According to PBE, ordered In0.5Al0.5GaO3 [No. 8] has a mean electron effective mass of 0.26 m_e.
At the PBEsol level, a neutral N vacancy in ZrWN2 [P3] (36-atom cell) shows a mean outward shift of the defect site's first shell of neighbours of -0.028 Å and a largest shift of a host atom of 0.121 Å.
According to PBE, GeMgN4SiSn [No. 1] has a volume of 12.9 Å³/atom.
At the PBE level, the (110) surface plane of Al2CuRh [No. 123] (t_film = 8.4 Å) shows a work function of 4.66 eV.
According to HSE06@PBE, a freestanding sheet of ordered W0.5Mo0.5O3 [No. 6] (1L) has a calculated band gap of 2.79 eV.
According to PBEsol, the (11-20) surface plane of InSeTeY [No. 160] (t_film = 4.2 Å) has a mean distance to the nearest neighbour of 2.834 Å, a distance between the film's outermost nuclei of 2.563 Å and a shortest distance between two atoms of 2.686 Å.
According to PBEsol, Mg4SO3 [Pm-3m] (remark: doubtful: it includes the strain energy of another functional's geometry) has an energy of mixing from MgO and MgS in the Fm-3m structure of 332.5 meV/atom.
According to PBE0, ordered Zr0.25Ti0.75O2 [No. 65] has a calculated band gap of 4.20 eV.